Computed values

compound	case	method	remark	result
an adlayer of Cp on Si-terminated TaSi2(10-12)	2.04 nm² cell	optB88-vdW//rev-vdW-DF2	not checked against measurements	integral formation energy per adsorbate at 0.5 nm⁻², CH4(g)/H2(g) references 5.19 eV; integral formation energy per adsorbate at 1.0 nm⁻², CH4(g)/H2(g) references 5.21 eV; integral formation energy per adsorbate at 1.5 nm⁻², CH4(g)/H2(g) references 5.31 eV; integral formation energy per adsorbate at 2.0 nm⁻², CH4(g)/H2(g) references 5.36 eV; integral formation energy per adsorbate at 2.9 nm⁻², CH4(g)/H2(g) references 5.43 eV; integral formation energy per adsorbate at 3.4 nm⁻², CH4(g)/H2(g) references 5.46 eV
atomic F adsorbed on Al-terminated γ-TiAl(110)	simulation cell of 1.37 nm² in the surface plane	RPBE//rev-vdW-DF2	not checked against measurements	ΔEf per adsorbate at 0.7 nm^-2 vs. F2(g), mean -3.87 eV; ΔEf per adsorbate at 11.0 nm^-2 vs. F2(g), mean -4.04 eV
surface-bound SiF on the (110) facet of tungsten	simulation cell of 1.14 nm² in the surface plane	optB88-vdW//rev-vdW-DF2	a forced packing, past saturation	adsorbate formation energy, averaged over all adsorbates at 14.1/nm², with respect to HF(g), SiH4(g) and H2(g) -1.82 eV
CH3O-covered Al/Ni-terminated NiAl(110)	simulation cell of 0.94 nm² in the surface plane	RPBE//rev-vdW-DF2	not checked against measurements; the surface itself rearranges; at best metastable in rev-vdW-DF2	adsorbate formation energy, averaged over all adsorbates at 11.7/nm², with respect to CH4(g), H2O(g) and H2(g) 1.63 eV
an adlayer of atomic H on Si-terminated MnP-type RhSi(011) (axes b < a < c)	1.58 nm² cell	optB88-vdW//rev-vdW-DF2	not checked against measurements; at best metastable in rev-vdW-DF2	ΔEf per adsorbate at 20.2 nm^-2 vs. H2(g), mean -0.05 eV
an adlayer of C2H5 on Ir(111)	1.03 nm² cell	r²SCAN+rVV10//rev-vdW-DF2	-	integral formation energy per adsorbate at 6.8 nm⁻², CH4(g)/H2(g) references 1.10 eV; integral formation energy per adsorbate at 7.8 nm⁻², CH4(g)/H2(g) references 1.29 eV; integral formation energy per adsorbate at 8.7 nm⁻², CH4(g)/H2(g) references 1.58 eV
atomic Cl adlayer on Rh(111)	simulation cell of 1.01 nm² in the surface plane	r²SCAN+rVV10//rev-vdW-DF2	the slab's lower magnetic state isn't used	ΔEf per adsorbate at 1.0 nm^-2 vs. Cl2(g), mean -2.50 eV; ΔEf per adsorbate at 3.0 nm^-2 vs. Cl2(g), mean -2.49 eV; ΔEf per adsorbate at 4.0 nm^-2 vs. Cl2(g), mean -2.48 eV; ΔEf per adsorbate at 6.0 nm^-2 vs. Cl2(g), mean -2.35 eV; ΔEf per adsorbate at 7.0 nm^-2 vs. Cl2(g), mean -2.27 eV; ΔEf per adsorbate at 7.9 nm^-2 vs. Cl2(g), mean -2.15 eV
an adlayer of atomic F on Si-terminated C49-TiSi2(021) (axes a < c < b)	1.36 nm² cell	rev-vdW-DF2	not checked against measurements; the surface itself rearranges; lies above a mixture of thinner and denser layers in rev-vdW-DF2	ΔEf per adsorbate at 7.4 nm^-2 vs. F2(g), mean -3.97 eV
CH3C-covered Co/Si-terminated CoSi2(110)	simulation cell of 1.21 nm² in the surface plane	optB88-vdW//rev-vdW-DF2	not checked against measurements	integral formation energy per adsorbate at 0.8 nm⁻², CH4(g)/H2(g) references 1.63 eV; integral formation energy per adsorbate at 3.3 nm⁻², CH4(g)/H2(g) references 1.79 eV; integral formation energy per adsorbate at 4.9 nm⁻², CH4(g)/H2(g) references 1.85 eV; integral formation energy per adsorbate at 6.6 nm⁻², CH4(g)/H2(g) references 1.88 eV
adsorbed CH3C5H4 layer on ruthenium (0001)	simulation cell of 1.59 nm² in the surface plane	rev-vdW-DF2	not checked against measurements	integral formation energy per adsorbate at 0.6 nm⁻², CH4(g)/H2(g) references 3.97 eV; integral formation energy per adsorbate at 1.3 nm⁻², CH4(g)/H2(g) references 4.04 eV; integral formation energy per adsorbate at 1.9 nm⁻², CH4(g)/H2(g) references 4.12 eV; integral formation energy per adsorbate at 2.5 nm⁻², CH4(g)/H2(g) references 4.21 eV; integral formation energy per adsorbate at 3.1 nm⁻², CH4(g)/H2(g) references 4.73 eV; integral formation energy per adsorbate at 4.4 nm⁻², CH4(g)/H2(g) references 5.46 eV
surface-bound C2H5 on the (111) facet of nickel	simulation cell of 0.85 nm² in the surface plane	r²SCAN+rVV10//rev-vdW-DF2	not checked against measurements	integral formation energy per adsorbate at 8.3 nm⁻², CH4(g)/H2(g) references 1.55 eV
CH3O-covered Hf/N-terminated HfN(100)	simulation cell of 1.03 nm² in the surface plane	rev-vdW-DF2	not checked against measurements; lies above a mixture of thinner and denser layers in rev-vdW-DF2; the program warned about an electronic state	adsorbate formation energy, averaged over all adsorbates at 2.9/nm², with respect to CH4(g), H2O(g) and H2(g) -0.81 eV; adsorbate formation energy, averaged over all adsorbates at 3.9/nm², with respect to CH4(g), H2O(g) and H2(g) -0.81 eV; adsorbate formation energy, averaged over all adsorbates at 5.8/nm², with respect to CH4(g), H2O(g) and H2(g) -0.83 eV
adsorbate layer of CN on NiSi2(111) with Si termination	simulation cell of 1.15 nm² in the surface plane	optB88-vdW//rev-vdW-DF2	not checked against measurements; the surface itself rearranges; at best metastable in rev-vdW-DF2; lies above a mixture of thinner and denser layers in rev-vdW-DF2; may be far too high, as forms that rebuild the surface were set aside	adsorbate formation energy, averaged over all adsorbates at 13.0/nm², with respect to CH4(g), NH3(g) and H2(g) 2.87 eV; adsorbate formation energy, averaged over all adsorbates at 13.9/nm², with respect to CH4(g), NH3(g) and H2(g) 2.86 eV
an adlayer of (CH3)3CN on Al-terminated Al3Ta(110)	1.86 nm² cell	rev-vdW-DF2	not checked against measurements; lies above a mixture of thinner and denser layers in rev-vdW-DF2	adsorbate formation energy, averaged over all adsorbates at 3.8/nm², with respect to CH4(g), NH3(g) and H2(g) 2.13 eV
adlayer of acac on Ru/Si-terminated CsCl-type RuSi(110)	1.7 nm² cell, acac: acetylacetonate	optB88-vdW//rev-vdW-DF2	not checked against measurements	adsorbate formation energy, averaged over all adsorbates at 4.1/nm², with respect to CH4(g), H2O(g) and H2(g) 4.78 eV
an adlayer of atomic O on Pt(111)	1.29 nm² cell	optB88-vdW//rev-vdW-DF2	-	ΔEf per adsorbate at 0.8 nm^-2 vs. O2(g), mean -1.34 eV; ΔEf per adsorbate at 2.3 nm^-2 vs. O2(g), mean -1.29 eV; ΔEf per adsorbate at 4.7 nm^-2 vs. O2(g), mean -1.15 eV; ΔEf per adsorbate at 7.0 nm^-2 vs. O2(g), mean -0.99 eV; ΔEf per adsorbate at 9.3 nm^-2 vs. O2(g), mean -0.81 eV; ΔEf per adsorbate at 14.8 nm^-2 vs. O2(g), mean -0.26 eV
N/NiSi(010) (atomic adlayer, Ni/Si-terminated surface, b < a < c)	simulation cell of 1.16 nm² in the surface plane	optB88-vdW//rev-vdW-DF2	not checked against measurements; the surface itself rearranges; lies above a mixture of thinner and denser layers in rev-vdW-DF2	ΔEf per adsorbate at 14.7 nm^-2 vs. N2(g), mean -0.36 eV
an adlayer of atomic Br on Mo/N-terminated β-Mo2N(001)	1.08 nm² cell	optB88-vdW//rev-vdW-DF2	not checked against measurements; lies above a mixture of thinner and denser layers in rev-vdW-DF2	ΔEf per adsorbate at 10.2 nm^-2 vs. Br2(g), mean -1.76 eV
H/δ-Ni2Si(100), Ni-terminated, axes b < a < c	simulation cell of 1.05 nm² in the surface plane	r²SCAN+rVV10//rev-vdW-DF2	not checked against measurements; at best metastable in rev-vdW-DF2	ΔEf per adsorbate at 15.3 nm^-2 vs. H2(g), mean -0.19 eV
an adlayer of atomic Cl on Al-terminated RuAl(100)	1.07 nm² cell	RPBE//rev-vdW-DF2	not checked against measurements; a forced packing, past saturation	ΔEf per adsorbate at 14.9 nm^-2 vs. Cl2(g), mean -0.64 eV
atomic Cl overlayer on the Al-Co co-terminated (110) face of CoAl	simulation cell of 0.91 nm² in the surface plane	optB88-vdW//rev-vdW-DF2	not checked against measurements; the surface itself rearranges; at best metastable in rev-vdW-DF2; lies above a mixture of thinner and denser layers in rev-vdW-DF2	ΔEf per adsorbate at 12.1 nm^-2 vs. Cl2(g), mean -1.58 eV
adlayer of Cp on Si-terminated tetragonal MoSi2(112)	simulation cell of 1.65 nm² in the surface plane	RPBE//rev-vdW-DF2	not checked against measurements; the surface itself rearranges; a forced packing, past saturation	integral formation energy per adsorbate at 6.1 nm⁻², CH4(g)/H2(g) references 7.98 eV
Al(ads) on Al3Ti(110) with Al termination	simulation cell of 1.4 nm² in the surface plane	optB88-vdW//rev-vdW-DF2	not checked against measurements	average formation energy per adsorbate at a coverage of 0.7 nm⁻², relative to bulk Al 0.00 eV; average formation energy per adsorbate at a coverage of 2.1 nm⁻², relative to bulk Al -0.01 eV; average formation energy per adsorbate at a coverage of 4.3 nm⁻², relative to bulk Al -0.05 eV; average formation energy per adsorbate at a coverage of 6.4 nm⁻², relative to bulk Al -0.04 eV; average formation energy per adsorbate at a coverage of 17.1 nm⁻², relative to bulk Al -0.03 eV
adsorbed layer of Nb atoms on Si-terminated NbSi2(10-12)	simulation cell of 1.53 nm² in the surface plane	rev-vdW-DF2	not checked against measurements; the surface itself rearranges; lies above a mixture of thinner and denser layers in rev-vdW-DF2	average formation energy per adsorbate at a coverage of 2.6 nm⁻², relative to bulk Nb 0.26 eV
atomic C overlayer on the Al-Rh co-terminated (110) face of RhAl	simulation cell of 1.01 nm² in the surface plane	RPBE//rev-vdW-DF2	not checked against measurements; the surface itself rearranges; may be far too high, as forms that rebuild the surface were set aside	integral formation energy per adsorbate at 9.9 nm⁻², CH4(g)/H2(g) references 3.77 eV
atomic Al adlayer on Mo(110)	simulation cell of 1.12 nm² in the surface plane	rev-vdW-DF2	not checked against measurements; lies above a mixture of thinner and denser layers in rev-vdW-DF2	average formation energy per adsorbate at a coverage of 3.6 nm⁻², relative to bulk Al -0.76 eV; average formation energy per adsorbate at a coverage of 5.3 nm⁻², relative to bulk Al -0.80 eV; average formation energy per adsorbate at a coverage of 7.1 nm⁻², relative to bulk Al -0.83 eV; average formation energy per adsorbate at a coverage of 8.9 nm⁻², relative to bulk Al -0.86 eV
CH on Si-terminated t-WSi2(112)	simulation cell of 1.24 nm² in the surface plane	RPBE//rev-vdW-DF2	not checked against measurements; the surface itself rearranges	integral formation energy per adsorbate at 4.8 nm⁻², CH4(g)/H2(g) references 1.34 eV; integral formation energy per adsorbate at 6.4 nm⁻², CH4(g)/H2(g) references 1.43 eV; integral formation energy per adsorbate at 8.0 nm⁻², CH4(g)/H2(g) references 1.52 eV; integral formation energy per adsorbate at 8.8 nm⁻², CH4(g)/H2(g) references 1.56 eV; integral formation energy per adsorbate at 11.3 nm⁻², CH4(g)/H2(g) references 1.96 eV
an adlayer of Me-amd on Sc/Si-terminated ScSi(010) (axes c < a < b)	1.6 nm² cell, Me-amd: N,N'-dimethylacetamidinate	optB88-vdW//rev-vdW-DF2	not checked against measurements	adsorbate formation energy, averaged over all adsorbates at 0.6/nm², with respect to CH4(g), NH3(g) and H2(g) 1.77 eV; adsorbate formation energy, averaged over all adsorbates at 1.3/nm², with respect to CH4(g), NH3(g) and H2(g) 1.72 eV; adsorbate formation energy, averaged over all adsorbates at 1.9/nm², with respect to CH4(g), NH3(g) and H2(g) 1.65 eV; adsorbate formation energy, averaged over all adsorbates at 2.5/nm², with respect to CH4(g), NH3(g) and H2(g) 1.66 eV; adsorbate formation energy, averaged over all adsorbates at 3.1/nm², with respect to CH4(g), NH3(g) and H2(g) 1.65 eV; adsorbate formation energy, averaged over all adsorbates at 3.8/nm², with respect to CH4(g), NH3(g) and H2(g) 1.97 eV
atomic Cl overlayer on the N-Ti co-terminated (100) face of TiN	simulation cell of 1.07 nm² in the surface plane	r²SCAN+rVV10//rev-vdW-DF2	not checked against measurements; at best metastable in rev-vdW-DF2; a forced packing, past saturation	ΔEf per adsorbate at 12.1 nm^-2 vs. Cl2(g), mean -1.76 eV
atomic O adlayer on Cu(111)	simulation cell of 0.9 nm² in the surface plane	rev-vdW-DF2	the surface itself rearranges; at best metastable in rev-vdW-DF2	ΔEf per adsorbate at 8.9 nm^-2 vs. O2(g), mean -1.48 eV
atomic F adlayer on the Si-terminated ZrSi2(021) surface (c < a < b)	simulation cell of 0.92 nm² in the surface plane	optB88-vdW//rev-vdW-DF2	not checked against measurements; lies above a mixture of thinner and denser layers in rev-vdW-DF2	ΔEf per adsorbate at 4.4 nm^-2 vs. F2(g), mean -4.11 eV